RPBE//rev-vdW-DF2 gives HCOO adsorbed on Ru(10-15) precovered with 1.2 chd per nm² (1.69 nm² cell, chd: 1,3-cyclohexadiene) (remark: the same calculation in rev-vdW-DF2 missed its lab check on clean surfaces; the clean surface's cell may differ in width) an E_ads − E_ads(clean surface), positive if weaker of 0.19 eV.
RPBE//rev-vdW-DF2 gives Ir(CO)3 adsorbed on CH3C-precovered Ir(111) with 6.2 CH3C per nm² (1.61 nm² cell) (remark: the same calculation in rev-vdW-DF2 missed its lab check on clean surfaces; the clean surface's cell may differ in width) an E_ads − E_ads(clean surface), positive if weaker of 1.85 eV.
rev-vdW-DF2 gives HCOO coadsorbed with acac on Mo(110) (acac preadsorbed at 2.3 nm⁻²) (1.75 nm² cell, acac: acetylacetonate) (remark: this method missed its lab check on clean surfaces; the layer has a lower arrangement that the search missed; the clean surface's cell may differ in width) an E_ads − E_ads(clean surface), positive if weaker of 0.46 eV.
r2SCAN+rVV10//rev-vdW-DF2 gives Rh(EtCp)(CO)2 adsorbed on Rh(111) precovered with 10.2 H per nm² (1.57 nm² cell) (remark: the same calculation in rev-vdW-DF2 missed its lab check on clean surfaces; it may split as it lands; the slab's lower magnetic state isn't used) an E_ads − E_ads(clean surface), positive if weaker of 0.26 eV.